DFT results

* ZnSiAs2 (R3m), (11-20) plane strained biaxially by +1%: SG4 density of states within about 0.2 eV of the Fermi level 0.157 states/eV per atom, mean Fermi velocity 4.415 10⁵ m/s, energy relative to the unstrained cell 1.547 meV/atom, mean in-plane stress, positive in tension 1.095 GPa